Computed values

compound  symmetry  theory  result
Zr4PdAu  #123  PBEsol  compression modulus 134 GPa
ordered Cd0.5Hg0.25Mg0.25Te  #25  r²SCAN  CBM effective mass 0.10 m_0
Ta8Co3Si  P422  SevenNet-l3i5 (machine-learned potential)  atomic volume 15.8 Å³/atom
NiCuTe  #216  PBEsol+DMFT  largest long-lived d-shell local moment in the paramagnetic state 0.073 μB; instantaneous d-shell moment (maximum over sites) 0.928 μB; quasiparticle mass enhancement 1/Z 1.206